Computed values

Task: estimate the GGA-PBEsol result for the (100) BaMgGe surface (P4/nmm) (thickness t = 9.3 Å).
Answer: surface energy per unit area 0.8 J m⁻²